Simulation summary

Task: estimate the r2SCAN meta-GGA result for MnDySi (space group Pnma).
Answer: volume 19.0 Å³/atom

Q: What does DFT (PBEsol) give for MnFe2B4 (space group Immm)?
A: The calculated band gap is 0.00 eV.

Q: What does HSE06 hybrid DFT give for AlNiY3Se7 (space group P6_3)?
A: The calculated band gap is 2.33 eV.

Task: estimate the r2SCAN meta-GGA result for the (331) surface of Fe2TcAl (space group Fm-3m).
Answer: surface energy 2.37 J/m2

Task: estimate the r2SCAN meta-GGA result for Mg7CaSi8O24 (space group P1).
Answer: volume 10.7 Å³/atom

Q: What does r2SCAN meta-GGA give for MgNi2O3 (space group Immm)?
A: The largest atomic moment is 1.59 μB, the magnetisation is 0.00 T and the lead of parallel spins over the best other order is -118 meV per magnetic atom.

Q: What does r2SCAN meta-GGA give for Bi2CoHo6 (space group P-62m) (remark: 4f moments left out)?
A: The magnetic moment is 0.36 μB/atom.

Q: What does DFT (PBEsol) give for Ni2LaP2 (space group I4/mmm)?
A: The density is 7.08 g/cm³ and the states at Fermi level is 0.38 per eV per atom.

Task: estimate the PBEsol+DMFT at 600 K with a fixed double counting result for MoW2Ti3B4 (space group Amm2) (double counting: fixed, bands: pbesol, kelvin: 600).
Answer: magnetic ions' share of the states at the poorer edge of the gap by DMFT, taken as 0 if there is no gap or a wide band sets it 0.00 %

Task: estimate the r2SCAN+U result for the (001) surface of Ruddlesden-Popper Sr3Fe2O6 (space group I4/mmm).
Answer: surface energy 0.75 J/m2

Task: estimate the diffusion Monte Carlo on cohesion (with LDA's fixed nodes) result for K3SiTe3 (space group C2/m).
Answer: cohesive energy by diffusion Monte Carlo 3.06 eV per atom

Task: estimate the r2SCAN meta-GGA result for Ti3Pd5 (space group P4/mmm).
Answer: formation energy -0.63 eV/atom